{"formula": "(111)-oriented Rh₃Sn surface", "sg": "Pm3̄m", "case": "6.8 Å film", "xc": "HSE06 hybrid DFT", "computed band gap Eg [eV]": 0.00}